gaseous cyclo[C(CO)CHCHCHCH] (10 Pa in N2 diluent (100 Pa)) was studied in unimolecular rate theory on ωB97M-V//PBE0-D3(BJ) (remark: this method missed its lab check on main-group rates; faster routes may be missing; the fastest channel needs a change of spin, so may be far slower), where its log10 of an upper bound on the total one-step unimolecular decomposition rate in s⁻¹ (100 °C) equals -23.2, its log10 of an upper bound on the total one-step unimolecular decomposition rate in s⁻¹ (200 °C) equals -14.4, its log10 of an upper bound on the total one-step unimolecular decomposition rate in s⁻¹ (300 °C) equals -8.6, its log10 of an upper bound on the total one-step unimolecular decomposition rate in s⁻¹ (400 °C) equals -4.7 and its temperature at which an upper bound on the total one-step unimolecular decomposition rate reaches 0.01 s⁻¹ equals 490 °C.